Within PBE, the (001) surface of Ag2Cd (space group #71) (d_slab = 13.5 Å) is found to have an average nearest-neighbor distance of 2.912 Å, a film thickness measured between the outermost atomic centers of 11.75 Å and a min. internuclear distance of 2.884 Å.